According to r2SCAN meta-GGA, Mn diffusion along the coincidence interface of Cu(111) with Mo(110) (10:8 surface unit cells, twist angle 5.3°, in-plane strain in Mo of 0.3% and -1.7%) (remark: this method missed its lab check; an idealized interface) has a migration barrier of the Mn_Cu–V_Cu complex in the [1̄01] direction of 0.91 eV and a migration barrier of the Mn_Cu–V_Cu complex in the [12̄1] direction of 0.83 eV.

According to LC-ωPBE-D3(BJ)/SMD//B3LYP-D4, the aqueous reaction H3PO4 + Y(OH)2(OYF2(H2O))(H2O) → YF2(OP(O)(OH)2)(H2O) + Y(OH)3(H2O) (pure water as a continuum only, non-dissociated solutes at 1 mol/L) (remark: checked against only a few measurements) has a Gibbs free energy change for the reaction at 25 °C of -24.7 kJ/mol.

At the r2SCAN+rVV10 level, 6-atom Nb nucleus on a substrate-free MoS₂ monolayer with one S vacancy for every 16 top S sites (lowest-lying isomer found, unreacted with the support) (remark: this method missed its lab check; rests on an intact structure that is metastable against reacting with the surface) shows an energy per metal atom referenced to the bulk phase of the metal of 1.75 eV and a cohesive energy per atom of the adsorbed cluster, including its bonding to the surface, vs. free atoms (positive = bound) of 5.01 eV.

At the r2SCAN+rVV10 + transition-state theory with a kT/h prefactor level, a regular Si-O bond near the interface of SiO2 on relaxed Si0.25Ge0.75(001) (2.1 Å into the amorphous SiO2 from interface 1, total charge 0, reaction: among the atoms of Si-O + H2, a step that breaks Si-O and H-H and forms Si-H and O-H) (remark: one path at one site in one model; a more direct path may be much lower; not checked against measurements) shows a base-10 logarithm of the zero-point-corrected forward rate in s⁻¹ at 125 °C of -27.0, a base-10 logarithm of the zero-point-corrected forward rate in s⁻¹ at 400 °C of -10.5, a log10 k_r (s⁻¹, ZPE-corrected, T = 125 °C) of -0.5 and a log10 k_r (s⁻¹, ZPE-corrected, T = 400 °C) of 5.2.